DFT results

r²SCAN+rVV10 with HSE06 band edges run on Fm-3m Ag(110) on Fd-3m Gd2Ti2O7(110) (remark: this method failed a lab check: a barrier's change between two metals on one substrate; 4f levels left out) finished: Schottky barrier to the conduction band = 0.914 eV, Schottky barrier to the valence band = 3.58 eV
r²SCAN+rVV10 run on Au(100)/KAs(001) (remark: this method failed a lab check: work of separation) finished: ideal work of separation (W_sep) = 0.832 J/m^2